With PBE+D3(BJ), we obtain for Ga5Al3Se6S2 in P3m1 a ΔHf of -0.6 eV atom⁻¹.